{"compound": "cubic Y2O3", "system": "yttrium vacancy (VY), charge +2, spin 3/2, on the Y site with 6 O at a mean 2.28 Å, about C2 symmetry, nucleus: Y with 6 O at 2.20 to 2.40 Å, 2.4 Å from the atom with the most spin, mean of 2 alike", "method": "r²SCAN on HSE06 geometries", "remark": "the state is in doubt; the ground state is unsure; the isotropic part lacks core polarization", "⁸⁹Y isotropic hyperfine coupling constant [MHz]": 1.33, "anisotropic ⁸⁹Y hyperfine parameter b (A∥ = a + 2b) [MHz]": -0.24}